Calculated properties

formula & symmetry & case & method & remark & result \\
\hline
cubic PtLiSi & F-43m, No. 216 & - & DFT-r2SCAN & - & mean density of states in a window of roughly ±0.2 eV centred on E$_{F}$ 0.421 states/eV per atom; ⟨v$_{F}$⟩ 8.769 10⁵ m/s \\
cubic FeCoMn$_{2}$ & Fm-3m, No. 225 & - & DFT-PBE & - & mean density of states in a window of roughly ±0.2 eV centred on E$_{F}$ 0.929 states/eV per atom; ⟨v$_{F}$⟩ 2.809 10⁵ m/s; spin polarization near the Fermi level 76.84 %; maximum local spin moment 2.283 μB \\
hexagonal ZrSeTe & P6$_{3}$mc, No. 186 & same cell size and shape as MoSeTe & DFT (LDA) & - & mean density of states in a window of roughly ±0.2 eV centred on E$_{F}$ 0.890 states/eV per atom \\
C15 MgZn$_{2}$ & - & Fd-3m input geometry & DFT-PBE & - & mean density of states in a window of roughly ±0.2 eV centred on E$_{F}$ 0.247 states/eV per atom; E − E(P63/mmc) 2.00 meV atom⁻¹ \\
tetragonal Ni$_{3}$Cu$_{3}$Sb$_{2}$ & P-4m2, No. 115 & - & DFT-r2SCAN & - & mean density of states in a window of roughly ±0.2 eV centred on E$_{F}$ 0.482 states/eV per atom \\
tetragonal WPt$_{3}$ & I4/mmm, No. 139 & - & LDA+SOC & - & mean density of states in a window of roughly ±0.2 eV centred on E$_{F}$ 0.745 states/eV per atom; ⟨v$_{F}$⟩ 3.768 10⁵ m/s \\
orthorhombic PdCdSi & Fmmm, No. 69 & at a pressure of 4.5 GPa & DFT-PBE & - & mean density of states in a window of roughly ±0.2 eV centred on E$_{F}$ 0.321 states/eV per atom \\
hexagonal TiWGe & P-62m, No. 189 & - & revPBE & - & mean density of states in a window of roughly ±0.2 eV centred on E$_{F}$ 0.854 states/eV per atom \\
hexagonal La$_{3}$TiO$_{6}$ & P-62m, No. 189 & - & DFT-r2SCAN & - & mean density of states in a window of roughly ±0.2 eV centred on E$_{F}$ 0.396 states/eV per atom; spin polarization near the Fermi level 80.45 %; maximum local spin moment 0.579 μB \\
IrCu2 & I4/mmm & - & DFT-PBEsol & - & mean density of states in a window of roughly ±0.2 eV centred on E$_{F}$ 0.905 states/eV per atom; ⟨v$_{F}$⟩ 3.718 10⁵ m/s \\
ScTaFe3Pt3 & P-4m2 & +2% biaxial strain in the (001) plane, other dimensions held & DFT-PBE & - & mean density of states in a window of roughly ±0.2 eV centred on E$_{F}$ 0.614 states/eV per atom; spin polarization near the Fermi level -87.91 %; maximum local spin moment 2.302 μB; strain energy per atom 14.88 meV atom⁻¹; mean in-plane stress σ$_{∥}$ (positive = tensile) 7.602 GPa \\
Ti2CS2 & I4/mmm & +1% biaxial strain in the (001) plane & DFT (LDA) & doubtful & mean density of states in a window of roughly ±0.2 eV centred on E$_{F}$ 0.300 states/eV per atom \\
tetragonal SrPbSn$_{2}$Se$_{6}$ & P4/mmm, No. 123 & same cell size and shape as BaPbSn$_{2}$Se$_{6}$ & LAK & - & mean density of states in a window of roughly ±0.2 eV centred on E$_{F}$ 0.372 states/eV per atom \\
Nb3Ga2 & P4/mbm & - & rSCAN & - & mean density of states in a window of roughly ±0.2 eV centred on E$_{F}$ 0.387 states/eV per atom \\
hexagonal Zr$_{4}$GaAlC$_{2}$ & P-6m2, No. 187 & - & DFT-r2SCAN & - & mean density of states in a window of roughly ±0.2 eV centred on E$_{F}$ 0.313 states/eV per atom \\
rock-salt LaTe & - & - & DFT-PBEsol & - & mean density of states in a window of roughly ±0.2 eV centred on E$_{F}$ 0.678 states/eV per atom; ⟨v$_{F}$⟩ 6.548 10⁵ m/s \\
orthorhombic TaNb$_{3}$AsP$_{3}$ & Pmm2, No. 25 & - & revTPSS & doubtful & mean density of states in a window of roughly ±0.2 eV centred on E$_{F}$ 0.112 states/eV per atom \\
umangite (Cu$_{3}$Se$_{2}$) & - & (001) plane strained biaxially by +2%, remaining dimensions unchanged & r2SCAN+D3(BJ)-ATM & - & mean density of states in a window of roughly ±0.2 eV centred on E$_{F}$ 0.855 states/eV per atom \\
EuPbTi2O6 & I-42m & - & DFT (LDA) & doubtful & mean density of states in a window of roughly ±0.2 eV centred on E$_{F}$ 0.575 states/eV per atom; spin polarization near the Fermi level 67.17 % \\
V4N & Pm-3m & - & DFT-PBE & - & mean density of states in a window of roughly ±0.2 eV centred on E$_{F}$ 1.292 states/eV per atom \\
hexagonal MnNiP & P-62m, No. 189 & (0001) plane strained biaxially by -3.6%, remaining dimensions unchanged & DFT-PBE & - & mean density of states in a window of roughly ±0.2 eV centred on E$_{F}$ 0.637 states/eV per atom; spin polarization near the Fermi level -33.42 %; maximum local spin moment 2.086 μB \\
tetragonal Sr$_{2}$IrPdO$_{6}$ & I4/m, No. 87 & same cell size and shape as Sr$_{2}$IrNiO$_{6}$ & DFT (LDA) & - & mean density of states in a window of roughly ±0.2 eV centred on E$_{F}$ 0.958 states/eV per atom; maximum local spin moment 0.001 μB \\
trigonal TiAgAl$_{2}$ & P3m1, No. 156 & same cell size and shape as TiNiAl$_{2}$ & DFT-r2SCAN & - & mean density of states in a window of roughly ±0.2 eV centred on E$_{F}$ 0.831 states/eV per atom \\
rhombohedral TaWMoN$_{3}$ & R3, No. 146 & - & DFT-PBEsol & doubtful: the average over energy may be far from the value at the Fermi level itself, and can even change the other way & mean density of states in a window of roughly ±0.2 eV centred on E$_{F}$ 0.471 states/eV per atom \\
tetragonal Ni$_{3}$Cu$_{2}$Al$_{5}$ & P4/mmm, No. 123 & -3% uniaxial deformation along [110] & SCAN & doubtful: the k-mesh, or the interpolation on it, may be too coarse & mean density of states in a window of roughly ±0.2 eV centred on E$_{F}$ 0.264 states/eV per atom \\
tetragonal CuAl$_{2}$ & I4/mmm, No. 139 & (001)-plane biaxial strain: +1.2% & rev-vdW-DF2 & - & mean density of states in a window of roughly ±0.2 eV centred on E$_{F}$ 0.357 states/eV per atom; ⟨v$_{F}$⟩ 11.29 10⁵ m/s \\
orthorhombic Ta$_{2}$AsP & Imm2, No. 44 & +4.5% uniaxial deformation along [010] & rev-vdW-DF2 & doubtful: the average over energy may be far from the value at the Fermi level itself, and can even change the other way & mean density of states in a window of roughly ±0.2 eV centred on E$_{F}$ 0.141 states/eV per atom \\
orthorhombic KAlSTe & Pmm2, No. 25 & at a pressure of 3 GPa & DFT-PBE & - & mean density of states in a window of roughly ±0.2 eV centred on E$_{F}$ 0.031 states/eV per atom \\
trigonal NbMo$_{2}$CN$_{2}$ & P3m1, No. 156 & sheared by +1.5% between the [0001] and [11-20] axes & DFT-r2SCAN & - & mean density of states in a window of roughly ±0.2 eV centred on E$_{F}$ 0.320 states/eV per atom \\
monoclinic TiPtNi$_{2}$Si$_{4}$ & Pm, No. 6 & same cell size and shape as HfPtNi$_{2}$Si$_{4}$ & DFT-PBEsol & - & mean density of states in a window of roughly ±0.2 eV centred on E$_{F}$ 0.474 states/eV per atom \\
AuTe2Cl & Cmcm & +1% uniaxial strain along [100], other dimensions held & DFT-PBE & doubtful & mean density of states in a window of roughly ±0.2 eV centred on E$_{F}$ 0.108 states/eV per atom \\
tetragonal Sc$_{4}$YN$_{5}$ & I4/mmm, No. 139 & +1% uniaxial deformation along [001] & DFT (LDA) & - & mean density of states in a window of roughly ±0.2 eV centred on E$_{F}$ 0.030 states/eV per atom \\